{"compound": "Ti4CAs2", "space_group": "Pbam", "method": "r2SCAN", "heat of formation [eV/atom]": -0.99}
{"compound": "Ca2AgAu3", "space_group": "Cm", "method": "r2SCAN", "absorption cross section per particle volume (C_abs/V) for a small sphere immersed in water, 400 to 700 nm [μm²/μm³]": 27, "absorption cross section per particle volume (C_abs/V) for a small sphere immersed in water, 700 to 1350 nm [μm²/μm³]": 9.6}
{"compound": "CaZn3Si", "space_group": "Imma", "method": "r2SCAN", "bulk modulus K [GPa]": 69}
{"compound": "Fr2BeSe2", "space_group": "C2/m", "method": "r2SCAN+rVV10", "atomic volume [Å³/atom]": 39.3}
{"compound": "BeAl2B28", "space_group": "P1", "method": "r2SCAN", "dNN(B–B) [angstrom]": 1.72, "shortest Be–B bond length [angstrom]": 1.86, "shortest Al–B bond length [angstrom]": 2.04}
{"compound": "CaYbInSe4", "space_group": "Pnma", "method": "r2SCAN+rVV10", "size of the In NMR quadrupolar coupling CQ [MHz]": 79.2, "highest In NQR frequency [MHz]": 12.7}
{"compound": "Sr2MgTcO6", "space_group": "Fm-3m", "method": "HSE06", "theoretical Eg (direct) [eV]": 1.39}
{"compound": "CaZnPF", "space_group": "P4/nmm", "method": "r2SCAN", "heat of formation [eV/atom]": -2.08}
{"compound": "Nb5Mo4Zn", "space_group": "P4/mmm", "method": "r2SCAN", "shortest Nb–Mo bond length [angstrom]": 2.75, "shortest Nb–Zn bond length [angstrom]": 2.76}
{"compound": "YRhPdAu", "space_group": "Pmmm", "method": "r2SCAN", "remark": "metallic, and in good metals electrons carry most of the heat", "ratio of bulk to shear moduli (K/G)": 2.39, "longitudinal acoustic velocity [km s⁻¹]": 4.40, "transverse elastic wave velocity vt [km s⁻¹]": 2.28, "average speed of sound [km s⁻¹]": 2.55, "Debye temperature (ΘD) [K]": 293, "minimum lattice contribution to the thermal conductivity [W/(m·K)]": 0.74}
{"compound": "AcRhPuO6", "space_group": "P312", "method": "r2SCAN+U", "atomic volume [Å³/atom]": 15.1}
{"compound": "Rb2PtAuO4", "space_group": "Amm2", "method": "r2SCAN", "shortest Au–O bond length [angstrom]": 1.99, "shortest Pt–O bond length [angstrom]": 1.99, "shortest Rb–O bond length [angstrom]": 2.82}
{"compound": "Ti3NiRh2GaAl2", "space_group": "Amm2", "method": "r2SCAN", "mean imaginary part of the interband dielectric function from 800 to 2500 nm": 41}
{"compound": "MnRh2Ir5", "space_group": "I4/mmm", "method": "r2SCAN", "average Mn Bader charge [e]": 1.01, "average Rh Bader charge [e]": 0.10, "average Ir Bader charge [e]": -0.24}
{"compound": "TlNiP3O9", "space_group": "R3", "method": "r2SCAN+U shifted to the HSE06 gap", "long-wavelength index of refraction": 1.63, "electronic part of the relative permittivity (εel)": 2.65, "index of refraction at 589 nm": 1.65, "birefringence Δn at long wavelengths": 0.007, "birefringence Δn at 589 nm": 0.008, "Abbe value": 53}
{"compound": "Ni8Pt2Si", "space_group": "C2/m", "method": "r2SCAN+SOC", "magnetic anisotropy energy density [MJ/m³]": 2.11, "MCA energy [meV per magnetic atom]": 0.21, "anisotropy field [T]": 12, "dimensionless magnetic hardness (κ)": 3.78, "upper bound on (BH)_max [kJ/m³]": 37, "total spin magnetisation (μ₀M_spin) [T]": 0.43}
{"compound": "Ag2PbRuBr8", "space_group": "P2/m", "method": "r2SCAN+rVV10", "shortest Ru–Br bond length [angstrom]": 2.47, "shortest Ag–Br bond length [angstrom]": 2.74, "shortest Pb–Br bond length [angstrom]": 3.00}
{"compound": "FeRh2Pd", "space_group": "R-3m", "method": "r2SCAN", "EFG Vzz (Fe) [×10²¹ V/m²]": -2.91, "electric field gradient asymmetry η at the iron nucleus": 0.00, "EFG Vzz (Rh) [×10²¹ V/m²]": -3.66, "electric field gradient asymmetry η at the rhodium nucleus": 0.00, "EFG Vzz (Pd) [×10²¹ V/m²]": 1.08, "electric field gradient asymmetry η at the palladium nucleus": 0.00}
{"compound": "CaAu2Zn9", "space_group": "I4_1/amd", "method": "r2SCAN", "absorption cross section per particle volume (C_abs/V) for a small sphere immersed in water, 400 to 700 nm [μm²/μm³]": 12, "absorption cross section per particle volume (C_abs/V) for a small sphere immersed in water, 700 to 1350 nm [μm²/μm³]": 3.2}
{"compound": "CsUTeO6", "space_group": "Imma", "method": "r2SCAN", "shortest Te–O bond length [angstrom]": 1.91, "shortest U–O bond length [angstrom]": 2.11, "shortest Cs–O bond length [angstrom]": 3.34}
{"compound": "Sr2AlSbO6", "space_group": "Fm-3m", "method": "r2SCAN", "highest O NQR frequency [MHz]": 1.73}
{"compound": "Ni2RhSb", "space_group": "I-4m2", "method": "r2SCAN", "free-carrier plasma energy without interband screening [eV]": 4.87, "minimum unscreened plasma energy over polarizations [eV]": 4.18, "lowest-energy plasmon [eV]": 16.37, "plasmonic FOM (−Re ε/Im ε) at 633 nm": 0.36, "solar absorptance at zero transmittance [%]": 39, "visible light transmittance of a 10 nm film [%]": 28}
{"compound": "BaZnIn2Al", "space_group": "I-4m2", "method": "r2SCAN", "EFG Vzz (Al) [×10²¹ V/m²]": -1.76, "electric field gradient asymmetry η at the aluminum nucleus": 0.00, "size of the Al NMR quadrupolar coupling CQ [MHz]": 6.22, "highest Al NQR frequency [MHz]": 1.87}
{"compound": "Rb3V2Cl9", "space_group": "P6_3/mmc", "method": "r2SCAN+U+rVV10", "E_above_hull [meV/atom]": 0.0, "mass density [g/cm^3]": 3.06}
{"compound": "Y2ScZn3", "space_group": "P4/mmm", "method": "r2SCAN", "4d orbital population per Y atom (occupied states)": 2.5, "yttrium 4d band centre (filled states only, Fermi level at zero) [eV]": -1.76, "3d orbital population per Sc atom (occupied states)": 2.1, "scandium 3d band centre (filled states only, Fermi level at zero) [eV]": -1.50, "3d orbital population per Zn atom (occupied states)": 9.9, "zinc 3d band centre (filled states only, Fermi level at zero) [eV]": -7.20}
{"compound": "FePt2Zn", "space_group": "I4/mmm", "method": "r2SCAN", "average Fe Bader charge [e]": 0.90, "average Pt Bader charge [e]": -0.75, "average Zn Bader charge [e]": 0.60}
{"compound": "Pb2(HF2)(PF6)F2", "space_group": "P-1", "method": "r2SCAN+rVV10", "G [GPa]": 19.4, "Young modulus [GPa]": 50.6, "lateral contraction ratio ν": 0.31, "mass density [g/cm^3]": 5.91, "bulk modulus [GPa]": 42.8, "universal anisotropy": 1.9}
{"compound": "C24H28B2CaN16O2", "space_group": "P-1", "method": "HSE06", "theoretical Eg (direct) [eV]": 5.54, "theoretical electronic band gap Eg with SOC included [eV]": 5.47}
{"compound": "CeCd3P3", "space_group": "P63/mmc", "method": "r2SCAN shifted to the HSE06 gap", "ordinary refractive index at 589 nm": 4.06, "index of refraction for c-polarized light (589 nm)": 3.91}
{"compound": "AlB2-type ytterbium diboride", "method": "r2SCAN", "free-carrier plasma energy without interband screening [eV]": 3.27, "minimum unscreened plasma energy over polarizations [eV]": 3.10, "lowest-energy plasmon [eV]": 18.84, "plasmonic FOM (−Re ε/Im ε) at 633 nm": 0.27, "solar absorptance at zero transmittance [%]": 46, "visible light transmittance of a 10 nm film [%]": 44}
{"compound": "Ba2NiCuIn6", "space_group": "R-3m", "method": "r2SCAN", "5s orbital population per In atom (occupied states)": 1.3, "indium 5s band centre (filled states only, Fermi level at zero) [eV]": -5.59, "5p orbital population per In atom (occupied states)": 2.3, "indium 5p band centre (filled states only, Fermi level at zero) [eV]": -2.84}
{"compound": "VRuIrZn", "space_group": "F-43m", "method": "r2SCAN", "absorptive part of the interband relative permittivity at 0.5 eV": 1.8, "absorptive part of the interband relative permittivity at 0.75 eV": 14, "absorptive part of the interband relative permittivity at 1 eV": 16, "absorptive part of the interband relative permittivity at 1.25 eV": 27, "absorptive part of the interband relative permittivity at 1.5 eV": 42, "absorptive part of the interband relative permittivity at 2 eV": 53}